First-principles data

With OFR2, we obtain for PbZnCd2Se2Te2 in Cm an alloy formation enthalpy from the Cm parent compounds PbCd3Se2Te2 and PbZn3Se2Te2 of -8.810 meV/atom.